DFT results

Q: What does DFT-PBE give for a neutral missing Si atom (next to 2 Co and 2 Ni) in Co<sub>3</sub>NiSi<sub>8</sub> [Cmmm, #65] (24-site supercell, all Δμ = 0 relative to the elemental phases) (remark: doubtful: it includes the strain energy of another functional's geometry)?
A: The formation enthalpy is 2.2 eV.

Task: estimate the rev-vdW-DF2 result for a Se-on-Te substitution (next to 3 Mo) in ordered W<sub>0.5</sub>Mo<sub>0.5</sub>Te<sub>2</sub> [P-6m2, #187] (site fraction 1/16).
Answer: a 3.520 Å, lattice constant c 14.05 Å, average distance from the dopant site to its 3 nearest neighbors 2.560 Å and ΔV/V (per-atom volumes) -1.152 %